optB88-vdW run on LaLuN2 in P4/mmm (remark: doubtful: it includes the strain energy of another functional's geometry) finished: ΔH_mix relative to LuN (Fm-3m) and LaN (Fm-3m) = 201.2 meV per atom